We ran rev-vdW-DF2 on the reaction SiI2CH2CHCH2* → SiICH2CHCH2* + I* on Si-terminated PtSi(011) (axes b < a < c) (remark: not checked against measurements) and found that its ΔE of reaction with adsorbates at infinite separation is -0.36 eV.
When RuO2(ads) → RuO(ads) + O(ads) on Ru(0001) at a N precoverage of 5.9 nm⁻² (lateral cell area: 1.02 nm²) is calculated with rev-vdW-DF2 (remark: this method puts whole depositions too far uphill), the ΔE of reaction with adsorbates at infinite separation is -0.47 eV.